crystal & case & method & net Bader charge of the reacting Cu atom at the TS [e] & net Bader charge of the reacting Hf atom at the TS [e] \\
\hline
Cu (111), bare & reaction HfCpCl3 → HfCl3* + C5H5* (HfCpCl3 = trichloro(cyclopentadienyl)hafnium) at a full inhibitor layer of aniline (bound by aniline → C6H6N* + ½ H2; 5.4 per nm²), less one molecule per cell,, 1.48 nm² cell & r2SCAN+rVV10 & 0.06 & 2.33 \\